Simulation summary

crystal  functional  d_min(Al–Cu), adsorbate Al to surface Cu [Å]  minimum Al-Al bond length between adsorbate and surface [Å]  d_min(Cl–Al), adsorbate Cl to surface Al [Å]  aluminum–carbon bond length in the adsorbate [Å]  carbon–hydrogen bond length in the adsorbate [Å]  internal C-C bond length of the adsorbate [Å]
adsorbed Al(C2H5)Cl on θ-CuAl2(101) with mixed Al/Cu termination  rev-vdW-DF2  2.37  2.79  2.62  1.97  1.10  1.53